Formula & Space group & System & Functional & Result \\
\hline
Fe-Co compound FeCo$_8$ & I4/mmm, No. 139 & +2% uniaxial strain along [110] & PBEsol & average lateral strain -0.698 % \\
scandium dioxide & P4$_2$/mnm, No. 136 & - & r2SCAN & ΔE$_f$ -2.68 eV per atom \\
hafnium iron platinum antimonide (Hf$_2$FePtSb$_2$) & I-42d, No. 122 & -1.2% biaxial strain in the (001) plane & r2SCAN & atomic volume 19.6 A^3/atom \\
PdTeO$_3$ & P2$_1$/m, No. 11 & +2% biaxial strain in the (001) plane & evGW0@PBEsol & calculated minimum direct band gap 2.215 eV; median optical transition energy 6.642 eV \\
chalcopyrite copper aluminum diselenide & - & +1% uniaxial strain along [001], other dimensions held & PBEsol & hole effective mass (harmonic mean over directions) 0.316 m₀; E$_{strain}$ 0.594 meV/atom; tension-positive uniaxial stress 0.974 GPa \\
Cs2HfF4I2 & I4/mmm & - & PBEsol & bulk modulus K 11 GPa \\
Zn4SeTe3 & Cmmm & - & SCAN+rVV10 & ΔE$_f$ -0.20 eV per atom \\
YNbCN & P-6m2 & - & rVV10 & density of states within about 0.2 eV of the Fermi energy 0.423 states/eV per atom \\
lanthanum hafnium bismuth oxide (LaHfBiO$_6$) & P312, No. 149 & - & PBEsol & lowest optical-branch frequency at the BZ center (negative for an imaginary mode) 73.04 cm^-1; mean high-frequency relative permittivity 4.893; long-wavelength refractive index n$_∞$ averaged over polarisation directions 2.212; refractive index difference n$_e$ − n$_o$ -0.275 \\
Ca$_2$AsN$_3$ & Cmc2$_1$, No. 36 & - & MACE-MPA-0 (machine-learned potential) & G$_H$ 46.02 GPa; Young's modulus (Voigt–Reuss–Hill average) 120.5 GPa; polycrystalline Poisson's ratio ν (Hill average) 0.310; polycrystalline longitudinal sound velocity 6.902 km s⁻¹; speed of sound (shear waves, polycrystal) 3.624 km s⁻¹; elastic Debye temperature θ$_D$ 483.2 K \\
Sn$_3$VS$_2$Se$_6$ & P3m1, No. 156 & - & rev-vdW-DF2 & ΔE$_f$ -0.42 eV per atom \\
tin bismuth telluride (SnBiTe$_3$) & R-3, No. 148 & - & HSE06+D3 & calculated electronic band gap 0.66 eV \\